| Crystal | System | Functional | Remark | Bond length Cl-F [Å] | Height above the adsorbate-free surface's top heavy atom [Å] |
|---|---|---|---|---|---|
| β-Si3N4(0001) with 6.0 NH2 and 6.0 NH per nm² | Cl atom (in ClF, which has no bond to the surface; bonded to F) of reacted ClF3 (split into ClF2 (with no bond to the surface) and F (on N)), coverage 0.67 per nm² | r2SCAN+rVV10 | other products may be lower | 1.76 | 1.9 |